Calculated properties

sodium niobium boride Na2Nb3B12 (C2/m, monoclinic) | PBE | average volume per atom: 9.8 Å^3/atom
silver gold iodide Ag2AuI3 (Cmc2_1, orthorhombic) | r2SCAN+rVV10 | density: 6.80 g/cm³ | decomposition energy ΔE_d (compound minus competing phases): 36 meV/atom | cohesive energy (E_coh): 2.58 eV/atom
LiOH·H2O (P1, triclinic) | r2SCAN+rVV10 | density: 1.57 g/cm³ | decomposition energy ΔE_d (compound minus competing phases): 52 meV/atom | cohesive energy (E_coh): 3.72 eV/atom; vs experiment: LiOH(H2O) (C2/m): density 1.51 g/cm³ (293 K)
sodium iron chloride NaFeCl4 (P2_1/c, monoclinic) | r2SCAN+U+rVV10 | density: 2.69 g/cm³
ordered RbIn0.5Ga0.5F3 (Fm-3m, cubic) | GW (G0W0 from r2SCAN) | calculated band gap: 6.20 eV
CaGdMg6 (Fm-3m) | r2SCAN | calculated band gap: 0.00 eV
BiRaO2I (Cmcm, orthorhombic) | r2SCANh | net magnetic moment μ: 0.00 μB per atom
Cu2OF2 (Fddd) | r2SCAN | net magnetic moment μ: 0.00 μB per atom
Nb2VN5 (C2/m) | r2SCAN | average volume per atom: 11.6 Å^3/atom
Hf-Zn-Ga compound Hf2ZnGa (I4/mmm, tetragonal) | PBE | net magnetic moment μ: 0.00 μB per atom
ThCl4 (I422) | HSE06 | calculated band gap: 4.10 eV
yavapaiite-type SrGeP2O8 (C2/m, monoclinic) | r2SCAN | density: 3.97 g/cm³ | decomposition energy ΔE_d (compound minus competing phases): -23 meV/atom | cohesive energy (E_coh): 5.48 eV/atom